crystal & system & theory & remark & core-level O 1s binding-energy shift (relative to its element's mean in the defect-free film) [eV] \\
\hline
amorphous 2:2:1 indium-gallium-zinc oxide & O atom (of a hydroxyl; neighbours Ga at 1.88 Å (which has 4 O), Ga at 1.96 Å (4 O); H at 0.991 Å; 0.99 Å from the defect) at interstitial H (charge +1; as a hydroxyl; nearest metals Ga at 2.4 Å, Ga at 2.4 Å, In at 2.9 Å, In at 3.1 Å and Ga at 3.1 Å) & HSE06 ΔSCF on r2SCAN geometries & a learned potential made the glass; without the cell's charged background, about 0.2 eV higher per unit of positive charge & 1.70 \\